rev-vdW-DF2//r2SCAN+rVV10 predicts that the removal of one surface atom as RuI4(g) on bare Ru(0001) following iodine adsorption, 11.9 × 10¹⁴ cm⁻² I added (0.76 nm² surface cell) (remark: not checked against measurements; a rebuilt layer, which a real surface needn't reach; an upper bound) has a minimum removal energy over the sites sampled, any ligands coming from the surface of 0.72 eV.